Simulation summary

crystal  symmetry  method  result
GaInMgSe$_4$  I$\bar{4}$  r2SCAN+rVV10 and r2SCAN  stiffness coefficient c$_{11}$ 52.0 GPa; stiffness coefficient c$_{12}$ 30.4 GPa; stiffness coefficient c$_{13}$ 29.6 GPa; stiffness coefficient c$_{33}$ 53.0 GPa; stiffness coefficient c$_{44}$ 27.8 GPa; stiffness coefficient c$_{66}$ 29.0 GPa
Mn2VO9  P21  r2SCAN+U+rVV10 and HSE06  stiffness coefficient c$_{46}$ -3.1 GPa